Calculated properties

isolated Ru adatom on Mo(110) under 1.5% biaxial tensile strain; transition-state theory on PBEsol with r²SCAN+rVV10's prefactor (remark: not checked against measurements); adatom hop rate per path along the easy diffusion direction at 25 °C: 0.90 s⁻¹; adatom hop rate per path along the easy diffusion direction at 100 °C: 270 s⁻¹; adatom hop rate per path along the easy diffusion direction at 250 °C: 180000 s⁻¹; adatom hop rate per path along the easy diffusion direction at 400 °C: 6.4e+06 s⁻¹
a single Cu adatom on Ru(0001) with Ir in a quarter of its top layer; transition-state theory on RPBE with r²SCAN+rVV10's prefactor (remark: not checked against measurements; the added element's arrangement is assumed; only a scale, as the barrier is under 3 kT); adatom hop rate per path along the easy diffusion direction at 400 °C: 1.9e+11 s⁻¹
one adsorbed W atom on a (100)-oriented Cu substrate compressed by 1.5% along both in-plane directions; transition-state theory on RPBE with r²SCAN+rVV10's prefactor (remark: not checked against measurements; functionals disagree on its spin); adatom hop rate per path along the easy diffusion direction at 25 °C: 45 s⁻¹; adatom hop rate per path along the easy diffusion direction at 100 °C: 6500 s⁻¹; adatom hop rate per path along the easy diffusion direction at 250 °C: 1.9e+06 s⁻¹; adatom hop rate per path along the easy diffusion direction at 400 °C: 4.3e+07 s⁻¹
isolated Ru adatom on Rh(111) under 3% biaxial tensile strain; transition-state theory on r²SCAN+rVV10 with PBEsol's prefactor (remark: not checked against measurements; functionals disagree on its spin; the slab's magnetism may be an artefact); adatom hop rate per path along the easy diffusion direction at 25 °C: 1.2e+09 s⁻¹; adatom hop rate per path along the easy diffusion direction at 100 °C: 6.5e+09 s⁻¹; adatom hop rate per path along the easy diffusion direction at 250 °C: 4.3e+10 s⁻¹; adatom hop rate per path along the easy diffusion direction at 400 °C: 1.2e+11 s⁻¹